DFT results

Crystal	Case	Functional	Remark	Quadrupole coupling C_Q of ¹⁷O [MHz]
amorphous-phase Ga2O3	O atom (bonded to 4 Ga; 3.17 Å from the defect) at an O vacancy holding one H (charge -1; as H on metal; the missing O was bonded to 3 Ga; nearest metals Ga at 1.7 Å, Ga at 1.9 Å, Ga at 2.3 Å, Ga at 3.4 Å and Ga at 3.6 Å)	HSE06 on r²SCAN geometries	such values missed their lab check; a learned potential made the glass; metals trap two of the electrons, and in HSE06 such forms are almost never as stable as charge +1	1.82
a-In–Ga–Zn–O with cation ratio In:Ga:Zn = 2:3:1	O atom (bonded to 3 Ga at 1.85 to 1.95 Å), quenched sample no. 1, free of defects	HSE06 on r²SCAN geometries	such values missed their lab check; a learned potential made the glass	6.00